When P randomly substituted for Al in cubic ruthenium aluminide [Pm-3m] (2.8 defects per 100 lattice sites, i.e. 6% of the Al sublattice, static lattice, directionally averaged) is calculated with LDA + Kubo-Greenwood on PBEsol geometries, the residual resistivity is 4.9 μΩ cm and the residual resistivity per defect concentration is 1.7 μΩ cm per % of sites.
We ran PBEsol + Kubo-Greenwood on Hf randomly substituted for Ta in cubic tantalum [Im-3m] (N_defects/N_sites = 3.0/100, static ions, directional average) and found that its residual resistivity is 2.9 μΩ cm and its residual resistivity per defect concentration is 0.97 μΩ cm per % of sites.
We ran PBEsol + Kubo-Greenwood on randomly placed Pt atoms on Al sites in Al [Fm-3m] (2.9 per 100 lattice sites, atoms at rest, averaged over directions) and found that its residual resistivity is 6.9 μΩ cm and its residual resistivity per defect concentration is 2.4 μΩ cm per % of sites.
We ran PBEsol + Kubo-Greenwood on randomly placed Zr atoms on Cu sites in Cu [Fm-3m] (2.9 per 100 lattice sites, atoms at rest, averaged over directions) and found that its residual resistivity is 30.0 μΩ cm and its residual resistivity per defect concentration is 10 μΩ cm per % of sites.
When W randomly substituted for Ta in trigonal ditantalum nitride [P-3m1] (12.1 defects per 100 lattice sites, i.e. 18% of the Ta sublattice, static lattice, directionally averaged) is calculated with r2SCAN + Kubo-Greenwood on PBEsol geometries, the residual resistivity is 27.0 μΩ cm and the residual resistivity per defect concentration is 2.2 μΩ cm per % of sites.
When randomly placed Rh atoms on Ti sites in TiSi2 [Fddd] (2.9 per 100 lattice sites, or 9% of the Ti sites, atoms at rest, averaged over directions) is calculated with PBEsol + Kubo-Greenwood, the residual resistivity is 115 μΩ cm and the residual resistivity per defect concentration is 40 μΩ cm per % of sites.
When Ru randomly substituted for Mo in cubic molybdenum [Im-3m] (N_defects/N_sites = 6.0/100, static ions, directional average) is calculated with r2SCAN + Kubo-Greenwood on PBEsol geometries, the residual resistivity is 14.1 μΩ cm and the residual resistivity per defect concentration is 2.4 μΩ cm per % of sites.